DFT results

K4La3BiS8 (R-3m)
functional: r²SCAN+rVV10 shifted to the HSE06 gap
lowest photon energy with direct absorption coefficient α_dir ≥ 1 μm⁻¹: 3.76 eV
computed offset of the absorption onset above the band gap: 0.41 eV
lowest photon energy with direct absorption coefficient α_dir ≥ 10 μm⁻¹: 3.91 eV
α_direct at λ = 589 nm: 0.00 per μm
ideal solar conversion efficiency of a 0.5 micron thick PV cell without phonon-assisted absorption: 0.4 %

Na2Ca2Ta3O10 (I4/mmm)
functional: r2SCAN
Fermi-level DOS projected onto Ca 3d orbitals (per eV per Ca atom): 0.036
Fermi-level DOS projected onto Ta 5d orbitals (per eV per Ta atom): 0.38
Fermi-level DOS projected onto O 2p orbitals (per eV per O atom): 0.019

PuGeI6 (C2/m)
functional: r²SCAN+rVV10
EFG tensor eigenvalue V_zz for Ge: 3.95 ×10²¹ V/m²
germanium electric field gradient (EFG) asymmetry parameter: 0.48
size of the Ge NMR quadrupolar coupling C_Q: 18.7 MHz
highest NQR transition frequency for Ge: 3.06 MHz

Rb2UF8 (Imm2)
functional: r2SCAN
computed VBM–CBM gap: 3.2 eV